Computed values

At the r2SCAN+rVV10 shifted to the HSE06 gap level, Rb3Tl3SrBr8 (R-3m) shows a long-wavelength limit of the optical refractive index n_∞ of 1.79, a high-frequency relative permittivity of 3.21, a refractive index at 589 nm of 1.84, a Δn(λ → ∞) of 0.017, a birefringence value (Δn) at λ = 589 nm of 0.020 and an Abbe coefficient of 24.

At the r2SCAN+U shifted to the HSE06 gap level, vanadium dioxide (VO2) (Pca2_1) shows a long-wavelength limit of the optical refractive index n_∞ of 2.85, a high-frequency relative permittivity of 8.14, a refractive index at 589 nm of 3.48, a Δn(λ → ∞) of 0.412, a birefringence value (Δn) at λ = 589 nm of 0.709 and a direct absorption onset at α = 1 μm⁻¹ of 2.18 eV. When VO2 (P21/c) is measured, the refractive index is 2.59 and the electronic permittivity is 9.7.

According to r2SCAN+rVV10 shifted to the HSE06 gap, TaSe4Cl6 (P-1) has a long-wavelength limit of the optical refractive index n_∞ of 2.28, a high-frequency relative permittivity of 5.18, a refractive index at 589 nm of 2.40, a Δn(λ → ∞) of 0.468, a birefringence value (Δn) at λ = 589 nm of 0.659 and a direct absorption onset at α = 1 μm⁻¹ of 1.38 eV.

According to r2SCAN shifted to the HSE06 gap, Mg2IrH5 (I4mm) has a long-wavelength limit of the optical refractive index n_∞ of 2.39, a high-frequency relative permittivity of 5.72, a refractive index at 589 nm of 2.54, a Δn(λ → ∞) of 0.229, a birefringence value (Δn) at λ = 589 nm of 0.327 and a direct absorption onset at α = 1 μm⁻¹ of 3.10 eV.

At the r2SCAN+rVV10 shifted to the HSE06 gap level, Rb2Hg2PdBr8 (C2/m) shows a long-wavelength limit of the optical refractive index n_∞ of 2.00, a high-frequency relative permittivity of 3.98, a refractive index at 589 nm of 2.08, a Δn(λ → ∞) of 0.289, a birefringence value (Δn) at λ = 589 nm of 0.338 and an Abbe coefficient of 14.

According to r2SCAN shifted to the HSE06 gap, K2CeW3O12 (R-3m) has a long-wavelength limit of the optical refractive index n_∞ of 2.11, a high-frequency relative permittivity of 4.44, a refractive index at 589 nm of 2.21, a Δn(λ → ∞) of 0.070, a birefringence value (Δn) at λ = 589 nm of 0.081 and an Abbe coefficient of 15.

At the r2SCAN+U shifted to the HSE06 gap level, Rb2NaU2O7 (Cmcm) shows a long-wavelength limit of the optical refractive index n_∞ of 1.92, a high-frequency relative permittivity of 3.67, a refractive index at 589 nm of 1.97, a Δn(λ → ∞) of 0.034, a birefringence value (Δn) at λ = 589 nm of 0.029 and an Abbe coefficient of 25.

At the r2SCAN shifted to the HSE06 gap level, PbCdOS (P6_3mc) shows a long-wavelength limit of the optical refractive index n_∞ of 2.53, a high-frequency relative permittivity of 6.40, a refractive index at 589 nm of 2.75, a Δn(λ → ∞) of 0.096, a birefringence value (Δn) at λ = 589 nm of 0.123 and an Abbe coefficient of 8.0.

According to r2SCAN shifted to the HSE06 gap with spin–orbit coupling, ThCoSb (F-43m) has a long-wavelength limit of the optical refractive index n_∞ of 4.19, a high-frequency relative permittivity of 17.5, a refractive index at 589 nm of 6.15, a direct absorption onset at α = 1 μm⁻¹ of 1.59 eV, a calculated absorption threshold measured from the band-gap energy of 0.54 eV and a direct absorption onset at α = 10 μm⁻¹ of 1.88 eV.

At the r2SCAN+rVV10 shifted to the HSE06 gap level, KIO2Cl2 (Cmcm) shows a long-wavelength limit of the optical refractive index n_∞ of 1.84, a high-frequency relative permittivity of 3.38, a refractive index at 589 nm of 1.90, a Δn(λ → ∞) of 0.449, a birefringence value (Δn) at λ = 589 nm of 0.527 and an Abbe coefficient of 19.

At the r2SCAN shifted to the HSE06 gap level, MgAgP (F-43m) shows a long-wavelength limit of the optical refractive index n_∞ of 3.33, a high-frequency relative permittivity of 11.1, a refractive index at 589 nm of 3.75, a direct absorption onset at α = 1 μm⁻¹ of 0.78 eV, a calculated absorption threshold measured from the band-gap energy of 0.04 eV and a direct absorption onset at α = 10 μm⁻¹ of 2.01 eV.

At the r2SCAN+rVV10 shifted to the HSE06 gap level, RbAgScCl5 (C2/c) shows a long-wavelength limit of the optical refractive index n_∞ of 1.78, a high-frequency relative permittivity of 3.17, a refractive index at 589 nm of 1.82, a Δn(λ → ∞) of 0.050, a birefringence value (Δn) at λ = 589 nm of 0.058 and an Abbe coefficient of 27.

According to r2SCAN+rVV10 shifted to the HSE06 gap, Pb2HgO2(SO4) (P-1) has a long-wavelength limit of the optical refractive index n_∞ of 2.02, a high-frequency relative permittivity of 4.07, a refractive index at 589 nm of 2.07, a Δn(λ → ∞) of 0.095, a birefringence value (Δn) at λ = 589 nm of 0.100 and an Abbe coefficient of 26.

According to r2SCAN+rVV10 shifted to the HSE06 gap, (Cl2)(AsF6) (C2/m) has a long-wavelength limit of the optical refractive index n_∞ of 1.86, a high-frequency relative permittivity of 3.46, a refractive index at 589 nm of 2.32, a Δn(λ → ∞) of 0.520, a birefringence value (Δn) at λ = 589 nm of 1.215 and a direct absorption onset at α = 1 μm⁻¹ of 1.65 eV.

According to r2SCAN+U shifted to the HSE06 gap, orthoferrite TmFeO3 has a long-wavelength limit of the optical refractive index n_∞ of 2.16, a high-frequency relative permittivity of 4.69, a refractive index at 589 nm of 2.24, a Δn(λ → ∞) of 0.053, a birefringence value (Δn) at λ = 589 nm of 0.062 and an Abbe coefficient of 19.

According to r2SCAN shifted to the HSE06 gap, BaMg2(AsO4)2 (R-3) has a long-wavelength limit of the optical refractive index n_∞ of 1.72, a high-frequency relative permittivity of 2.96, a refractive index at 589 nm of 1.74, a Δn(λ → ∞) of 0.009, a birefringence value (Δn) at λ = 589 nm of 0.010 and an Abbe coefficient of 58.